Simulation summary

Crystal; Space group; System; Theory; Remark; Result
ZrCoZn; Cmcm; +0.8% uniaxial strain along [001]; GGA-PBEsol; -; lowest zone-center optical phonon frequency (negative if imaginary) 133.6 1/cm
Sr2Ga2Si2PN5; P1; -; r2SCAN meta-GGA; without LO-TO splitting; top zone-centre optical mode 930 1/cm
ordered ZnS0.2Se0.8; R3m; -; r2SCAN meta-GGA; -; enthalpy of formation -0.87 eV atom⁻¹
HfGeO4; I-4m2; -; PET-MAD-S 1.6 (machine-learned potential); without LO-TO splitting; top zone-centre optical mode 751 1/cm
Ag2InGaF6; C2/m; -; GGA-PBEsol; doubtful: two programs disagree under PBEsol; electron band mass 0.74 m₀
ordered GaAs0.8Sb0.2; Imm2; -; v2-sregTM; -; electron band mass 0.04 m₀
MgHfZn2; Fm-3m; -; MACE-MPA-0 (machine-learned potential); -; bulk modulus B 83 GPa
K2AuBrCl3; Amm2; -; r2SCAN meta-GGA; -; average volume per atom 30.6 Å³ per atom
KLiMgTe2; P3m1; -; GGA-PBEsol; -; average volume per atom 30.8 Å³ per atom
Y2SeSCl2; Pmm2; -; optPBE-vdW; -; average volume per atom 28.4 Å³ per atom
LiTlZrF6; P312; under biaxial strain of +1.5% in the (0001) plane; GGA-PBEsol; -; "E_strained − E_unstrained 1.191 meV per atom; mean in-plane normal stress in the tension-positive convention 0.733 GPa"
Ga2B2As3Sb; R3m; -; GGA-PBEsol; -; "ρ 5.522 g/cm^3; nearest-neighbor distance averaged over all atoms 2.208 angstrom; a 3.763 angstrom; unit-cell parameter c 37.35 angstrom; average first-shell bond length around the As site 2.272 angstrom"